Calculations on tetragonal Zn3BeS4 [I-42m] (temperature: 600, bands: hse06, carriers: electrons, doping: 19) with AMSET without the carriers' screening of phonons (r²SCAN's bands fitted to HSE06's, with spin-orbit coupling) yield an AMSET electron drift mobility at T = 600 K of 65 cm²/(V s), an AMSET electron mobility along the second-best axis at 600 K of 67 cm²/(V s), a Fröhlich scattering fraction for electrons in the impurity-free crystal at 600 K of 96 %, an inverse electron lifetime due to polar phonons in the impurity-free crystal at 600 K of 93.5 per ps, an AMSET carrier mobility at an n-type doping level of 10¹⁹ cm⁻³ and T = 600 K of 46 cm²/(V s) and an electrical conductivity at an electron concentration of 10¹⁹ cm⁻³ and 600 K (AMSET) of 74 S/cm.
Calculations on tetragonal CdZn4Se5 [I-4] (temperature: 300) with Boltzmann equation in r²SCAN yield a directionally averaged lattice thermal conductivity κL at 300 K from the r2SCAN phonon BTE of 8.39 W/(m·K), a smallest eigenvalue of the κL tensor at 300 K (r2SCAN-BTE) of 8.20 W/(m·K), a lattice thermal conductivity anisotropy ratio κ_max/κ_min at 300 K (BTE, r2SCAN) of 1.04, a mean fractional phonon linewidth at T = 300 K from r²SCAN Boltzmann transport calculations of 1.23 % and a r2SCAN BTE coherent share of κ_lat at 300 K of 1.90 %.
With DFT (r2SCAN), we obtain for Mg2Cd3TeS4 [I-4m2] a volume per atom of 26 Å3/atom.
With r²SCAN+rVV10, we obtain for Ga2SiTe [I-42d] a formation enthalpy of -0.2 eV atom⁻¹.
With DFT (r2SCAN), we obtain for rhombohedral magnesium aluminum oxide [R3m] a magnetization M of 0.0 μ_B/atom.
With a photodiode's simulation (drift-diffusion, with HSE06's gap and AMSET on r²SCAN's bands), we obtain for Ca2Pb3O8 [C2/m] a bandwidth (BW) as a photodiode of 5.45 GHz, a η × f_3dB of 5.45 GHz, a saturation current density J_sat of 385.0 A/cm² and a quantum efficiency at a wavelength of 355 nm of 100 %.
Calculations on orthorhombic Y4Pt3Ga [Pmm2] with DFT (r2SCAN) yield a formation enthalpy of -1.2 eV atom⁻¹.
With DFT (r2SCAN), we obtain for tetragonal Mg2HgCdTe4 [I-42m] an ion-clamped dielectric constant (r²SCAN) of 6.87.
With r²SCAN+DMFT at 600 K with a fixed double counting, paramagnetic, from the conductivity under 0.5 eV, we obtain for TbFeB [P4/nmm] an effective plasma frequency ωp from the DMFT optical spectral weight below 0.5 eV of 4.17 eV.
Calculations on trigonal Rh2In3 [P-3m1] with DFT (r2SCAN) yield a bulk modulus B0 of 129 GPa.
Calculations on rhombohedral Sc2N [R-3m] with r²SCAN+rVV10, for the best-conducting or the mean polarisation (remark: above a zero of ε1 at 2.47 eV that is too damped to count) yield a lowest plasmon excitation energy (polarization-averaged or polarized along the best-conducting direction) of 12.66 eV.
With DFT (r2SCAN), we obtain for tetragonal MnPd19 [P4/mmm] a bulk modulus B0 of 180 GPa.
With r²SCAN with the coupling to phonons, we obtain for orthorhombic Mo2Si [Fddd] a Sommerfeld coefficient γ (r2SCAN, SOC-corrected where applicable) of 4.98 mJ/(mol K²).
With DFT (r2SCAN), we obtain for Sr3Ta4O12 [Im-3m] a polarization-dependent reflectance difference (633 nm) of 0 points and a CIELAB a* − b* of 55.9.
With DFT (r2SCAN), we obtain for the orthorhombic YRhGe2(100) surface [Immm] a workfunction of 4.3 eV.
Calculations on tetragonal CuHg2AlSe4 [I-4] with DFT (r2SCAN) yield a D_calc of 6.64 g/cc, an energy above the lowest-energy combination of other phases of 1 meV atom⁻¹ and a cohesive energy per atom of 2.82 eV atom⁻¹.
Calculations on cubic K3SbSe3 [P213] with r²SCAN+rVV10 yield a calculated bandgap of 2.6 eV.
Calculations on the tetragonal Tl2CdGeS4(110) surface [I-42m] with DFT (r2SCAN) (remark: may be polar) yield a specific surface energy of 0.6 J m-2.
Calculations on the (201) surface of Sc2TiIr5B2 [P4/mbm] with DFT (r2SCAN) yield a specific surface energy of 2.4 J m-2.
With HSE06+D3, we obtain for orthorhombic Mg2InPN4 [Pmn21] a formation enthalpy of -0.9 eV atom⁻¹.
Calculations on orthorhombic AgMg2GaS4 [Pmn21] (start: r²SCAN, carriers: holes) with G₀W₀@r²SCAN, with spin-orbit coupling where it matters, averaged at 300 K, over all directions yield a direction-averaged hole mass from G0W0 of 2.769 m₀.
With r²SCAN+rVV10, we obtain for tetragonal Y2PbTe [P4/mmm] (temperature: 300) (remark: without scattering by electrons; metallic, and in good metals electrons carry most of the heat; the lattice part leaves out scattering by electrons, so may be too high) a maximum directional lattice thermal conductivity at 300 K from the Boltzmann transport equation with r2SCAN of 21.20 W/(m·K), a direction-averaged phonon thermal conductivity of the isotopically pure crystal at 300 K from the Boltzmann transport equation with r2SCAN of 21.05 W/(m·K), a lattice thermal conductivity along the a axis at 300 K from the Boltzmann transport equation with r2SCAN of 20.41 W/(m·K), a b-axis lattice thermal conductivity at 300 K from the Boltzmann transport equation with r2SCAN of 20.41 W/(m·K) and a κL,c(300 K) from DFT (r2SCAN) + phonon BTE of 21.20 W/(m·K).
With DFT (r2SCAN), we obtain for orthorhombic NbVP [Pnma] a volume per atom of 14 Å3/atom.
Calculations on CaRuB [P4/nmm] with phonons alone in r²SCAN, at 300 K yield a r2SCAN electron mean free path at 300 K of 9.4 nm.
With linear response in r²SCAN, we obtain for rhombohedral Sc4N3 [R-3m] an electron-phonon coupling constant of 0.18.
Calculations on orthorhombic ThRu2P2 [Pnma] with DFT (r2SCAN) yield a magnetization M of 0.0 μ_B/atom.
Calculations on tetragonal LaHfRh [P4/nmm] with r²SCAN with spin-orbit coupling yield a signed inversion gap at the r2SCAN level (positive if normal, negative if inverted) of -1.48 eV.
Calculations on hexagonal CrCoGe [P63/mmc] with DFT (r2SCAN) yield an absorption length at 30.4 nm (TDDFT) of 27.7 nm, an absorption length at 58.4 nm (TDDFT) of 10.2 nm, a reflectance at a wavelength of 30.4 nm from time-dependent density functional theory of 0.25 % and a reflectance at a wavelength of 58.4 nm from time-dependent density functional theory of 16.5 %.
With r²SCAN+rVV10, we obtain for Ca5In2Sb6 [Pbam] a maximum directional lattice thermal conductivity at 300 K from the Boltzmann transport equation with r2SCAN of 2.03 W/(m·K).
Calculations on the orthorhombic Cu3Zn2Al(151) surface [Cmmm] with DFT (r2SCAN) yield a workfunction of 4.5 eV.
With DFT (r2SCAN), we obtain for orthorhombic Pt2Ge3 [Pnma] a bulk modulus B0 of 134 GPa.
Experiment gives WBe2 (P63/mmc) a density of 10.744 g/cm³ (X-ray density). Calculations on cubic WBe2 [Fd-3m] with DFT (r2SCAN) yield a D_calc of 10.77 g/cc, an energy above the lowest-energy combination of other phases of -101 meV atom⁻¹, a cohesive energy per atom of 5.51 eV atom⁻¹ and a total DOS at the Fermi energy of 0.10 per eV per atom.